First-principles data

When Zr2Ti5Co2Zn intermetallic [P4/mbm, #127] is calculated with r2SCAN meta-GGA, the number of 4d electrons per zirconium atom in filled states is 3.2, the centroid of the occupied Zr 4d PDOS (EF = 0) is -1.48 eV, the number of 3d electrons per titanium atom in filled states is 2.9, the centroid of the occupied Ti 3d PDOS (EF = 0) is -1.54 eV, the number of 3d electrons per cobalt atom in filled states is 7.9 and the centroid of the occupied Co 3d PDOS (EF = 0) is -2.28 eV.

When W2Fe3Co [P63/mmc] is calculated with r2SCAN meta-GGA, the modulus of elasticity in shear is 112 GPa, the modulus of elasticity in tension is 290 GPa, the lateral contraction ratio ν is 0.29, the ρ is 12.9 g/cc, the bulk modulus of elasticity is 234 GPa and the elastic anisotropy (universal index) is 0.10.

We ran HSE06 hybrid DFT on Sc4SiTe2Se [P2/m, #10] and found that its calculated band gap in the presence of spin-orbit coupling is 0.00 eV.

When the strontium palladium platinum phosphide Sr2Pd2Pt2P3 [I-4m2, #119] is calculated with r2SCAN meta-GGA, the unscreened Drude plasma energy is 3.25 eV, the lowest principal unscreened plasma frequency is 1.86 eV, the lowest bulk plasmon energy is 14.60 eV, the solar-weighted absorptance of an optically thick sample is 50 %, the visible light transmittance of a 10 nm film is 33 % and the energy width ΔE of the hyperbolic window is 0.00 eV.